First-principles data

Task: estimate the PBEsol result for ZrNi2Zn3 (P6/mmm, #191).
Answer: formation energy per atom -0.36 eV atom⁻¹